We ran r2SCAN meta-GGA on V_Si near the interface of SiO$_{2}$ on strain-relaxed Si$_{0.5}$Ge$_{0.5}$(001) (in the Si$_{0.5}$Ge$_{0.5}$, 3.3 Å away from interface 2, site bonded to 2 germanium and 2 silicon atoms) (remark: one site in one model; a nearby site is lower; a lower state of another sort isn't counted; the same calculation in HSE06 missed its lab check) and found that its transition level above valence band of Si0.5Ge0.5 (-1/-2) is 0.59 eV.